Simulation summary

| crystal | space group | functional | Cu 3d projected DOS at the Fermi level (states/eV per Cu atom) | Al 3p projected DOS at the Fermi level (states/eV per Al atom) | Si 3p projected DOS at the Fermi level (states/eV per Si atom) |
|---|---|---|---|---|---|
| Cu4AlSi | Cmcm | DFT-r2SCAN | 0.093 | 0.34 | 0.48 |